First-principles data

When CuGaTeSe [#9] is calculated with r2SCAN+rVV10, the electron effective mass along c is 0.082 m₀, the electron effective mass along b is 0.093 m₀ and the conduction-band effective mass along the bc-plane normal is 0.099 m₀.

We ran r2SCAN+U on CaMoF₅ (calcium molybdenum fluoride) [#14] and found that its electron effective mass along c is 0.56 m₀, its electron effective mass along b is 8.8 m₀ and its conduction-band effective mass along the bc-plane normal is 31 m₀.

We ran r2SCAN+rVV10 on C₈H₁₂CuN₄O₆V₂ [#14] and found that its electron effective mass along c is 28 m₀.

When NaCuRe₂O₈ (sodium copper rhenium oxide) [#12] is calculated with r2SCAN, the electron effective mass along b is 2.9 m₀, the electron effective mass in a direction tilted 7 degrees from the a axis is 4.3 m₀ and the electron effective mass at 7° from the normal to the ab plane is 8.2 m₀.

When TiP₂O₇ (titanium pyrophosphate) [#15] is calculated with r2SCAN, the electron effective mass at 6° from the normal to the ab plane is 3.6 m₀, the electron effective mass along b is 4.6 m₀ and the electron effective mass in a direction tilted 6 degrees from the a axis is 6.2 m₀.

We ran r2SCAN+rVV10 on C₁₀H₁₃NO₄ [#2] and found that its electron mass in a direction 16° away from the perpendicular to the b–c plane is 2.3 m₀, its electron effective mass at 16° from the b axis is 9.3 m₀ and its electron effective mass perpendicular to the ab plane is 47 m₀.

We ran r2SCAN+rVV10 on Bi4Po2O9Br2 [P4mm] and found that its in-plane (ab) electron effective mass is 0.27 m₀ and its electron effective mass along c is 0.22 m₀.

When Tl₅PS₄Cl₂ [#38] is calculated with r2SCAN+rVV10, the electron effective mass along b is 0.33 m₀, the electron effective mass along a is 0.43 m₀ and the electron effective mass along c is 0.76 m₀.

We ran r2SCAN+rVV10 on Cs₂AuBr₅ (cesium gold bromide) [#107] and found that its in-plane (ab) electron effective mass is 2.2 m₀ and its electron effective mass along c is 37 m₀.

We ran r2SCAN on NaAgCaF₄ (sodium silver calcium fluoride) [#74] and found that its electron effective mass along b is 0.68 m₀, its electron effective mass along c is 0.70 m₀ and its electron effective mass along a is 0.71 m₀.

When C₂₄H₁₈Cl₂N₂PdS₂ [#2] is calculated with r2SCAN+rVV10, the electron effective mass at 8° from [11̄1̄] is 6.1 m₀, the electron effective mass at 15° from [011̄] is 7.5 m₀ and the electron effective mass at 17° from [101] is 41 m₀.

When RbY₂CuS₄ (rubidium yttrium copper sulfide) [#63] is calculated with r2SCAN, the electron effective mass along a is 0.33 m₀, the electron effective mass along b is 1.0 m₀ and the electron effective mass along c is 2.3 m₀.

We ran r2SCAN+rVV10 on Ca₃GaAs₃ (calcium gallium arsenide) [#176] and found that its in-plane (ab) electron effective mass is 5.1 m₀ and its electron effective mass along c is 0.92 m₀.

We ran r2SCAN+rVV10 on Cs2RbAs2Cl9 [P-3m1] and found that its in-plane (ab) electron effective mass is 0.57 m₀ and its electron effective mass along c is 0.60 m₀.

When PbPuBr₆ (lead plutonium bromide) [#12] is calculated with r2SCAN+rVV10, the electron effective mass along [101̄] is 1.6 m₀ and the electron effective mass along [101] is 9.4 m₀.

We ran r2SCAN+rVV10 on CsCu₂I₃ (cesium copper iodide) [#63] and found that its electron effective mass along a is 0.30 m₀, its electron effective mass along b is 0.32 m₀ and its electron effective mass along c is 0.39 m₀.

We ran r2SCAN+U+rVV10 on Ti₇Br₁₆ (titanium bromide) [#14] and found that its electron effective mass along b is 25 m₀ and its electron effective mass in a direction tilted 7 degrees from the a axis is 32 m₀.

We ran r2SCAN on Rb₄NpPu₃O₁₂ (rubidium neptunium plutonium oxide) [#71] and found that its electron effective mass along c is 3.2 m₀ and its electron effective mass along a is 5.8 m₀.

We ran r2SCAN on Li₂TlInF₆ (lithium thallium indium fluoride) [#148] and found that its in-plane (ab) electron effective mass is 0.85 m₀ and its electron effective mass along c is 0.94 m₀.

When PrTbO₂Br₂ [#99] is calculated with r2SCAN+rVV10, the in-plane (ab) electron effective mass is 0.60 m₀ and the electron effective mass along c is 0.76 m₀.

When C₅H₃N₃O₅ [#33] is calculated with r2SCAN+rVV10, the electron effective mass along c is 2.0 m₀ and the electron effective mass along b is 21 m₀.

We ran r2SCAN on Sr₅Si₂N₆ [#15] and found that its electron effective mass along b is 0.38 m₀, its electron effective mass at 2° from [101̄] is 0.49 m₀ and its electron effective mass at 18° from [101] is 0.50 m₀.

We ran r2SCAN+rVV10 on YAgSnTe₃ (yttrium silver tin telluride) [#63] and found that its electron effective mass along b is 0.29 m₀, its electron effective mass along a is 0.35 m₀ and its electron effective mass along c is 0.38 m₀.

When C₁₆H₂₈Mg₃N₂O₂₄ [#2] is calculated with r2SCAN+rVV10, the electron effective mass along c is 2.0 m₀.

When NaVP2S6 [Fdd2] is calculated with r2SCAN, the electron effective mass along a is 20 m₀ and the electron effective mass along c is 36 m₀.

When ZnSn(BO₃)₂ [#148] is calculated with r2SCAN, the in-plane (ab) electron effective mass is 0.45 m₀ and the electron effective mass along c is 0.92 m₀.

We ran r2SCAN+rVV10 on CsLi2Br3 [Immm] and found that its electron effective mass along a is 0.36 m₀, its electron effective mass along c is 0.39 m₀ and its electron effective mass along b is 0.40 m₀.

When K2MoCl4F2 [P-1] is calculated with r2SCAN+U, the electron effective mass along b is 2.4 m₀.

We ran r2SCAN+rVV10 on Al₂BiSb (aluminum bismuth antimonide) [#122] and found that its in-plane (ab) electron effective mass is 0.079 m₀ and its electron effective mass along c is 0.081 m₀.

When C₁₇H₁₂Mn₂O₅ [#31] is calculated with r2SCAN+rVV10, the electron effective mass along b is 6.2 m₀ and the electron effective mass along c is 43 m₀.

We ran r2SCAN+rVV10 on C₂H₁₀MgN₈O₄ [#14] and found that its electron effective mass along c is 2.7 m₀ and its electron effective mass along b is 14 m₀.

We ran r2SCAN+rVV10 on ZrBrCl₂ [#38] and found that its electron effective mass along b is 1.3 m₀, its electron effective mass along c is 2.7 m₀ and its electron effective mass along a is 6.1 m₀.